hydroxylated monoclinic HfO$_{2}$($\bar{1}$11) slab carrying 2.3 bridging and 2.3 terminal OH groups per square nanometer, band of the O-H stretch of OH bonded to Hf (one mode per cell) at the reacting site before the step O-H* + InMe3 → O-InMe2* + CH4, simulation cell of 1.3 nm² by r²SCAN+rVV10 => d$_{avg}$ of the bonds involved in the stretching mode 0.961 angstrom, k$_{∥}$ (Cartesian, interatomic, along the bond) 49.7 eV/Å²
SiO$_{2}$(101) (α-cristobalite, 4.9 single silanols/nm²), band of the Si-O stretch of OH bonded to Si (mixed with the bend of OH bonded to Si; motion of the slab's own bonds; the higher in wavenumber of 2 such; 6 modes per cell) at the reacting site before the step O-HfCl3* + Me2NNH2 → O-HfCl2(NHNMe2)* + HCl (earlier: HfCl4 binds at O-H and loses Cl as HCl), simulation cell of 1.6 nm² by rev-vdW-DF2 => d$_{avg}$ of the bonds involved in the stretching mode 1.639 angstrom